Within r2SCAN, orthorhombic Cs (cesium) in Cmcm, orthorhombic is found to have an energy of formation of 0.0 eV/atom.
Within HSE06, triclinic Mn7W(PO4)12 in P1, triclinic is found to have a calculated band gap of 0.0 eV.
Within r2SCAN, tetragonal TiFe6Al in P4/mmm, tetragonal is found to have a colour CIELAB (L*) of 80, a colour CIELAB (a*) of 3, a colour CIELAB (b*) of 1 and a colour CIELAB (C*) of 3.
Within r2SCAN, VMnIr6 in P4/mmm is found to have a unscreened plasma energy of free electrons of 5.44 eV, a least unscreened plasma energy over polarisations of 5.10 eV, a plasmonic quality −ε1/ε2 at 633 nm of 0.04, a sunlight absorbed by an opaque piece of 30 %, a daylight through a 10 nm film of 8 % and a width of hyperbolic range of 0.00 eV.
tetragonal SrRh2B2 in I4/mmm, tetragonal was studied in r2SCAN, where its interband ε2 (3 eV) equals 9.1 and its interband ε2 (5 eV) equals 7.6.
Within r2SCAN, Ag4Zn2F9 in C2/c is found to have a mean Bader basin volume (Ag) of 18.2 Å³, a mean Bader basin volume (Zn) of 8.9 Å³ and a mean Bader basin volume (F) of 13.5 Å³.
cubic ZrPd3 in Pm-3m, cubic was studied in r2SCAN, where its field gradient Vzz (Zr) equals 0.00 ×10²¹ V/m², its field gradient Vzz (Pd) equals -9.13 ×10²¹ V/m², its field gradient's asymmetry (Pd) equals 0.00, its quadrupole coupling size (Pd) equals 146 MHz and its highest NQR line (Pd) equals 43.7 MHz.
rhombohedral Sm3DyO6 in R-3, rhombohedral was studied in r2SCAN, where its electron density of states mass equals 0.47 m_e, its effective density of conduction states at 300 K equals 8e+18 per cm³, its distance to the next conduction band equals 0.55 eV, its hole mass equals 6.0 m_e, its hole density of states mass equals 12 m_e and its effective density of valence states at 300 K equals 1.1e+21 per cm³.
tetragonal Co2FeGe in P4/mmm, tetragonal was studied in r2SCAN, where its field gradient Vzz (Ge) equals 4.86 ×10²¹ V/m², its field gradient's asymmetry (Ge) equals 0.00, its quadrupole coupling size (Ge) equals 23.0 MHz and its highest NQR line (Ge) equals 3.84 MHz.
Within r²SCAN+rVV10, cubic CsTaBr6 (cesium hexabromotantalate(V)) in F-43m, cubic is found to have a mean Bader basin volume (Cs) of 36.1 Å³, a mean Bader basin volume (Ta) of 12.1 Å³ and a mean Bader basin volume (Br) of 37.5 Å³.
Y2NiRh3 in R-3m was studied in r2SCAN, where its mean interband ε2 from 800 to 2500 nm equals 56.
Within r²SCAN+U+rVV10, monoclinic RbLiCoCl4 in P21/m, monoclinic is found to have a mean Bader charge (Rb) of 0.88 e, a mean Bader charge (Li) of 0.91 e, a mean Bader charge (Co) of 1.21 e and a mean Bader charge (Cl) of -0.75 e.
LaGaPoO6 in P-31c was studied in r2SCAN, where its hole mass (in the ab plane) equals 3.2 m_e and its hole mass (along c) equals 3.7 m_e.
Within HSE06, TlLa2NpO8 in P2/m is found to have a calculated least direct gap of 2.88 eV, a calculated band gap with spin-orbit coupling of 2.42 eV and a calculated least direct gap with spin-orbit coupling of 2.60 eV.
tetragonal Cs5P5Se12 in P-4, tetragonal was studied in r²SCAN+rVV10 shifted to the HSE06 gap, where its refractive index at long wavelengths equals 2.34, its electronic permittivity equals 5.48, its refractive index at 589 nm equals 2.57, its birefringence at long wavelengths equals 0.046, its birefringence at 589 nm equals 0.121 and its onset of direct absorption at 1 per μm equals 2.51 eV.
Within r²SCAN+rVV10, monoclinic YPS4 (yttrium thiophosphate) in P21/c, monoclinic is found to have a mean Bader charge (Y) of 2.04 e, a mean Bader charge (P) of 1.60 e and a mean Bader charge (S) of -0.91 e.